Simulation summary

With ωB97M-V//PBE0-D3(BJ), we obtain for the gas-phase reaction cyclo[CH2CH2CH2CH2CHCH] → cyclo[CCHCH2CH2CH2CH] + H2 (remark: not checked against measurements) a reaction enthalpy at 298 K of 298.0 kJ/mol.

With ωB97M-V//ωB97X-D3(BJ), we obtain for the gas-phase abstraction Pt(CH3)2(cod) + H → Pt(cyclo[CH2CH2CHCHCH2CHCHCH])(CH3)2 + H2 (cod: 1,5-cyclooctadiene) (remark: this method missed its lab check on transition metals' reaction enthalpies) a reaction enthalpy at 298 K of -57.4 kJ/mol, a Gibbs energy of reaction at 100 °C and 1 bar of -69.3 kJ/mol, a Gibbs energy of reaction at 200 °C and 1 bar of -72.7 kJ/mol, a Gibbs energy of reaction at 300 °C and 1 bar of -76.1 kJ/mol and a Gibbs energy of reaction at 400 °C and 1 bar of -79.7 kJ/mol.

Calculations on the gas-phase reaction SiH3(NEtMe) → SiH3(NHMe) + C2H4 with CCSD(T)//PBE0-D3(BJ) (remark: not checked against measurements) yield a reaction enthalpy at 298 K of 73.7 kJ/mol.

Calculations on the gas-phase reaction SiCl3(CH2CH2CH3) + cyclo[CH2SiH2CH2SiH2] → SiCl2(CH2CH2CH3)(CH2SiH2CH2SiH2Cl) (second reactant: a molecular model of a carbosilane ring of two Si; surface modeled: a low-k organosilicate) with ωB97M-V//ωB97X-D3(BJ) (remark: not checked against measurements) yield a reaction enthalpy at 298 K of -105.5 kJ/mol, a Gibbs energy of reaction at 100 °C and 1 bar of -43.2 kJ/mol, a Gibbs energy of reaction at 200 °C and 1 bar of -25.1 kJ/mol, a Gibbs energy of reaction at 300 °C and 1 bar of -6.9 kJ/mol and a Gibbs energy of reaction at 400 °C and 1 bar of 11.4 kJ/mol.